At the ωB97X-D3(BJ) level, gaseous ZnMe2(thf) (name: dimethyl(tetrahydrofuran)zinc) shows a zero-point energy correction of 5.192 eV.